Computed values

formula; space group; method; bulk modulus B0 [GPa]
Tl3B3S10; P-1, #2; r²SCAN; 22
Hf3Ru2Ir intermetallic; P4/mmm, #123; r²SCAN; 212